DFT results

formula & space group & case & method & result \\
\hline
SnCaBa & Pnma & temperature: 600, bands: hse06, carriers: electrons, doping: 19 & AMSET without the carriers' screening of phonons (r2SCAN's bands fitted to HSE06's, with spin-orbit coupling) & Seebeck coefficient calculated with AMSET at 600 K and an electron concentration of 10¹⁹ cm⁻³ -259 μV K⁻¹; peak n-type thermoelectric power factor S²σ at 600 K from AMSET 6.7 μW/(cm K²); peak n-type thermoelectric power factor S²σ at 600 K along the most favorable axis, from AMSET 13.5 μW/(cm K²); AMSET n-type PF_best/PF_worst at 600 K and the optimal doping for the best axis 5.0; zT_max (n-type, 600 K, assumed κ$_{lat}$) 0.33 \\
Cs$_{2}$Te$_{2}$S & P2$_{1}$ & - & r2SCAN+rVV10 & orientation-averaged dn/dp 157.78 10⁻³ per GPa; highest photoelastic stress coefficient 178.1 per TPa; maximum acousto-optic figure of merit M$_{2}$ for longitudinal waves 896.19 10⁻¹⁵ s³/kg; Brillouin figure (n⁷p²/ρv)_max 12879.4 10⁻⁹ m² s/kg \\
Sc2NbB4 & Imm2 & - & r2SCAN+rVV10 & calculated band gap 0.0 eV \\
In$_{4}$Te$_{7}$Se$_{3}$ & Pm & - & MPB, on r2SCAN+rVV10 with the gap of HSE06 & minimum pitch between two waveguides at 1550 nm 917 nm \\
V$_{2}$TaO$_{6}$N & Pa$\bar{3}$ & window: 700 1400 & r²SCAN & frequency of the most intense Raman mode in the 700–1400 cm⁻¹ range 729 cm-1; dS/dΩ of the strongest Raman line within 700–1400 cm⁻¹ 1136.5 10⁻⁹ per cm and steradian; total Raman dS/dΩ (non-LO modes, 700–1400 cm⁻¹) 1267.8 10⁻⁹ per cm and steradian; area of the most intense Raman band in the 700–1400 cm⁻¹ range as a percentage of the full-spectrum area 55 %; frequency of the highest optical mode at q = 0 neglecting LO–TO splitting 1109 cm-1 \\
AlGaZnGeN$_{4}$ & I$\bar{4}$ & - & HSE06 & cell volume per atom 11 Å³/atom \\
ZnSi$_{2}$S & R3m & - & HSE06 & calculated band gap 1.8 eV \\
B$_{3}$CuS$_{4}$ & C2/m & - & r²SCAN & total magnetic moment per atom 0.0 μ_B/atom \\
Sn7GeO16 & Immm & - & G0W0 with spin-orbit coupling & calculated band gap 3.3 eV \\
In$_{2}$ClF$_{2}$ & I4/mmm & - & r2SCAN+rVV10 & cell volume per atom 18 Å³/atom \\
LiAlSiTe4 & I-4 & (121) surface & r²SCAN & surface formation energy 0.5 J m-2 \\
ScYTe$_{2}$Se$_{2}$ & P2$_{1}$/c & temperature: 600, bands: hse06, carriers: electrons, doping: 19 & phonons at Γ and the response to a field (r2SCAN) & static dielectric constant ε$_{s}$ (AMSET input) 27.5; ħω_po 23 meV \\